* SnSiO₄ in Pc, B at the Si position (B_Si), 1/4 substitution: revTPSS net spin moment of the cell 1 μB, largest spin moment on one atom 0.466 μB
* Ag₃Cu₄Al₃ in P3m1: RPBE density of states within about 0.4 eV of the Fermi level 0.250 states/eV per atom
* Ba2IrO4 in I4/mmm, (001) surface, 6.5 Å film: DFT (r2SCAN) work function 2.04 eV
* In₅P₃As₂ in Cm, neutral missing P atom (v_P) (site 2 of 3), 30-site supercell: DFT (r2SCAN) (remark: doubtful: the moment doesn't fit the electron count, so bands are partly filled on this k-mesh) net spin moment of the cell 0.657 μB, largest spin moment on one atom 0.062 μB
* YSeH in P-6m2, (11-20) surface, 3.8 Å film: DFT (PBEsol) surface energy 0.99 J/m²
* Ga₃AlP₃As (112̄0) in R3m, film thickness 9.7 Å: DFT (PBEsol) surface energy 0.85 J/m²
* C54 TiSi2 in Fddd: revPBE density of states within about 0.2 eV of the Fermi level 0.361 states/eV per atom
* YSc₂N₃ (101̄0) in P3̄m1, film thickness 5.6 Å: AM05 work function 3.13 eV
* dibismuth tritelluride in R3̄m, neutral missing Bi atom (v_Bi), supercell of 35 atoms, under tellurium-rich conditions: r2SCAN+D4 (remark: doubtful: it includes the strain energy of another functional's geometry) formation energy 1.82 eV
* LaZn₃O₄ in P4̄3m: DFT (PBE) density of states within about 0.4 eV of the Fermi level 0.131 states/eV per atom, highest zone-centre vibration of the computed cell 519.8 cm⁻¹, energy of mixing from ZnO and LaO in the F-43m structure -12.51 meV/atom
* corundum-type In2O3 in R-3c, (0001) surface, 9.7 Å film: DFT (PBE) theoretical band gap 1.48 eV; vs observed: bulk In2O3 (corundum type, R-3c): band gap = 3.0 eV (approximate)
* Al₄P₃As (112̄0) in R3m, film thickness 7.9 Å: PBE+D3 ionization energy 5.80 eV